Simulation summary

We ran LDA (VWN) on Zr2Ti2GeSi in P4mm (+2% (001) biaxial strain, out-of-plane dimension fixed) and found that its density of states within about 0.2 eV of the Fermi level is 0.928 states/eV per atom.
We ran TM on Ag4TeSe5 in I4/m and found that its density of states within about 0.2 eV of the Fermi level is 0.465 states/eV per atom.
When NbVMo2 in Imm2 is calculated with r²SCAN+SOC, the density of states within about 0.2 eV of the Fermi level is 0.647 states/eV per atom and the mean Fermi velocity is 5.494 10⁵ m/s.
We ran r²SCAN+SOC on ZrZnGa2 in P4/mmm and found that its density of states within about 0.2 eV of the Fermi level is 0.224 states/eV per atom and its mean Fermi velocity is 9.687 10⁵ m/s.
When Pt2CuAu in I4/mmm (same cell size and shape as Pt2CuZn) is calculated with r²SCAN+SOC, the density of states within about 0.2 eV of the Fermi level is 0.830 states/eV per atom and the mean Fermi velocity is 3.408 10⁵ m/s.
When CdPtSn2O6 in Cmmm (uniaxial strain ε = -0.75% along [001]) is calculated with PBEsol, the density of states within about 0.2 eV of the Fermi level is 0.074 states/eV per atom, the energy relative to the unstrained cell is 0.488 meV/atom and the uniaxial stress, positive in tension is -1.620 GPa.
When L21 GdPd2In ((001) plane strained biaxially by +2%) is calculated with optB88-vdW+U, the density of states within about 0.2 eV of the Fermi level is 0.591 states/eV per atom, the mean Fermi velocity is 6.120 10⁵ m/s, the spin polarisation near the Fermi level is 3.20 %, the largest spin moment on one atom is 6.914 μB, the energy relative to the unstrained cell is 4.529 meV/atom and the mean in-plane stress, positive in tension is 1.999 GPa.
When PbGe3 in P-4m2 (on the lattice of SnGe3) is calculated with LAK, the density of states within about 0.2 eV of the Fermi level is 0.059 states/eV per atom.
We ran rVV10 on 1T-TiSe2 (+3.6% strain along the [11-20] axis, no transverse cell relaxation) and found that its density of states within about 0.2 eV of the Fermi level is 0.340 states/eV per atom, its mean Fermi velocity is 2.878 10⁵ m/s, its energy relative to the unstrained cell is 9.452 meV/atom and its uniaxial stress, positive in tension is 3.597 GPa.
We ran PBEsol on In4GeS3 in I4/mmm and found that its density of states within about 0.2 eV of the Fermi level is 0.256 states/eV per atom, its shear modulus (Hill average) is 35.13 GPa, its Young's modulus (Hill average) is 89.93 GPa, its elastic constant C11 is 131.2 GPa, its elastic constant C12 is 36.42 GPa and its elastic constant C13 is 36.73 GPa.
When ZrAuCu4 in F-43m ((111) plane strained biaxially by +1.6%) is calculated with r²SCAN+SOC, the density of states within about 0.2 eV of the Fermi level is 0.535 states/eV per atom, the energy relative to the unstrained cell is 6.303 meV/atom and the mean in-plane stress, positive in tension is 4.414 GPa.
When PtRh5 in P-62m is calculated with HSE06, the density of states within about 0.2 eV of the Fermi level is 1.591 states/eV per atom.
When NiCu in Amm2 (same cell size and shape as RhCu) is calculated with HSE06, the density of states within about 0.2 eV of the Fermi level is 0.283 states/eV per atom, the spin polarisation near the Fermi level is -11.89 % and the largest spin moment on one atom is 1.020 μB.
When HfTiMo2Si4 in Pm is calculated with LDA+SOC, the density of states within about 0.2 eV of the Fermi level is 0.500 states/eV per atom.
We ran r²SCAN on BaZnSi in P63/mmc and found that its density of states within about 0.2 eV of the Fermi level is 0.230 states/eV per atom, its Drude plasma energy (mean over directions) is 2.067 eV, its Drude plasma energy (in the basal plane) is 2.370 eV, its Drude plasma energy (along c) is 1.262 eV, its resistivity times mean free path, ρλ (mean over directions) is 57.00 10⁻¹⁶ Ω m² and its resistivity times mean free path, ρλ (in the basal plane) is 45.53 10⁻¹⁶ Ω m².
When LaPdMgGa2 in F222 is calculated with r²SCAN+SOC, the density of states within about 0.2 eV of the Fermi level is 0.696 states/eV per atom.